Computed values

| compound | case | theory | remark | result |
|---|---|---|---|---|
| W at the Ir(111)/TiN(001) coincidence interface | 1 solute per 1.02 nm², 16:11 surface unit cell match, twist angle 4.3°, TiN strain 3.6% and 0.3% | r²SCAN | not checked against measurements; an idealized interface, with no sites tried inside the TiN | E_seg^FS, solute from a bulk substitutional site in Ir to the Ir fracture surface (negative = binding) -0.32 eV |
| Ag impurity at the Σ5 (310)[001] symmetric tilt grain boundary in face-centered cubic Ir | one solute per 0.94 nm² of boundary area | r²SCAN | not checked against measurements | free-surface segregation energy, ΔE_seg^FS, relative to substitutional solute in bulk Ir, with the solute where cleavage leaves it (negative = segregation favored) -1.61 eV |